1. hydroxylated anatase TiO2 (001) facet with 4.7 singly coordinated OH groups per nm², surface O atom (bonded to H and Ti, and to Mg of the adsorbate; donating an H bond to O; 0.3 Å below the adsorbate-free surface's top heavy atom; one of 2 alike) beside the adsorbed product of the step O-H* + MgCp2 → O-Mg(C5H5)* + CpH, coverage 0.78 per nm²: HSE06 ΔSCF on r2SCAN+rVV10 geometries (remark: its lab check passed, but had no case like this; the real surface's full reconstruction is left out; the product may have lower forms) O 1s binding energy (referenced to the vacuum level of the adsorbate-free surface, calibrated to one measured line) 536.55 eV, O 1s core-level shift with respect to the substrate line 0.79 eV
2. amorphous HfO2 with 6.7 OH per nm², surface O atom (bonded to 2 H and Hf; donating an H bond to Cl, donating an H bond to O; 1.2 Å below the adsorbate-free surface's top heavy atom) beside intact adsorbed GaCl3, coverage 0.84 per nm²: r2SCAN ΔSCF on r2SCAN+rVV10 geometries (remark: its lab check passed, but had no case like this; one small patch, and a learned potential made the glass; a bond of the surface opens) O 1s binding energy (referenced to the vacuum level of the adsorbate-free surface, calibrated to one measured line) 537.70 eV, O 1s core-level shift with respect to the substrate line 3.36 eV, initial-state O 1s chemical shift referenced to the substrate signal 1.81 eV, O 1s final-state shift vs. the substrate line 1.55 eV
3. hydroxylated β-Ga2O3(010) at a terminal OH coverage of 5.8 nm⁻² and a bridging OH coverage of 5.8 nm⁻², surface O atom (bonded to H and Ga, and to Zr of the adsorbate; 0.3 Å below the adsorbate-free surface's top heavy atom) beside the adsorbed product of the step O-H* + Zr(NMe2)4 → O-Zr(NMe2)3* + HNMe2, coverage 0.73 per nm²: PBEsol ΔSCF on r2SCAN+rVV10 geometries (remark: its lab check passed, but had no case like this; the product may have lower forms) O 1s binding energy (referenced to the vacuum level of the adsorbate-free surface, calibrated to one measured line) 537.00 eV, O 1s core-level shift with respect to the substrate line 1.23 eV
4. monoclinic-phase HfO2(010) capacitor with Mo(110) electrodes and 5.6 excess O atoms per nm², O atom (bonded to 1 Hf at 1.97 Å and 2 Mo at 1.98 to 2.08 Å; 3.0 Å from the defect's centre; 1.3 Å outside the electrode's outer plane) at interstitial O (3.8 Å into the monoclinic HfO2(010) from the electrode's outer plane) in a stack: PBEsol ΔSCF on r2SCAN geometries (remark: atoms' shifts narrowly missed their lab check; one small model of the interface; includes a wider rearrangement of the stack; atoms move off their sites; the oxide's binding energies are probably too high) O 1s XPS peak position in binding energy (E_F = 0, calibrated to one measured peak) 530.64 eV